{"compound": "interface of In0.9375Al0.0625As0.875Sb0.125 with In0.4375Al0.1875Ga0.375As0.6875Sb0.3125 grown on GaSb(001)", "method": "HSE06 with spin–orbit coupling", "conduction band discontinuity ΔEc (positive if higher in the second layer) [eV]": 0.326, "valence band discontinuity ΔEv (positive if higher in the first layer) [eV]": -0.116, "computed energy gap of the first layer [eV]": 0.250, "computed energy gap of the second layer [eV]": 0.461}
{"compound": "Si(111) with a SnS2(0001) overlayer", "method": "r²SCAN+rVV10", "minimum interfacial distance [Å]": 2.15}
{"compound": "P6/mmm SrAg5(0001) on Cm AlGa3N4(010) [wurtzite (11-20)]", "method": "r²SCAN+rVV10", "minimum interfacial distance [Å]": 2.25, "dipole-induced potential shift at the interface [eV]": -0.561}
{"compound": "KNbO3(010) with a NbSi2(10-10) overlayer", "method": "r²SCAN+rVV10 with HSE06 band edges", "remark": "this method failed a lab check: a barrier's change between two metals on one substrate", "Schottky barrier Φn [eV]": -0.193, "Schottky barrier Φp [eV]": 3.48}